{"compound": "Mn3Fe3Co2", "space_group": "#115", "method": "MEAM (force field)", "isotropic shear modulus μ (Hill approximation) [GPa]": 61.72, "aggregate Young's modulus Y (VRH) [GPa]": 165.2, "elastic stiffness coefficient c11 [GPa]": 285.2, "elastic stiffness coefficient c12 [GPa]": 70.10, "elastic stiffness coefficient c13 [GPa]": 155.1, "elastic stiffness coefficient c33 [GPa]": 199.2}
{"compound": "TiTa2Ru3", "space_group": "P4/mmm", "method": "PBEsol", "lattice parameter along the a axis [Å]": 3.052, "c [Å]": 9.674, "calculated density [g/cc]": 13.14, "average nearest-neighbor distance [Å]": 2.679, "shortest nearest-neighbor distance [Å]": 2.639}
{"compound": "TiRu2Al", "space_group": "#123", "system": "(110) facet, 6.4 Å film", "method": "PET-OMAD-S (machine-learned potential)", "surface energy γ [J m-2]": 2.58}
{"compound": "CoPdNi", "space_group": "#156", "method": "vdW-DF2", "net spin moment [μB/atom]": 0.90}